Calculations on Al(CH3CH(CH2)CH3)3F on Al-terminated γ-TiAl(110) with r2SCAN+rVV10//rev-vdW-DF2 (remark: the same calculation in rev-vdW-DF2 missed its lab check; the slab's lower magnetic state isn't used) yield a formation energy (against Al(s), CH4(g), HF(g) and H2(g)) of 5.41 eV. With optB88-vdW//rev-vdW-DF2, we obtain for Rh(211) with adsorbed CH2CH(CH)O (remark: the same calculation in rev-vdW-DF2 missed its lab check) a formation energy (against CH4(g), H2O(g) and H2(g)) of 2.92 eV.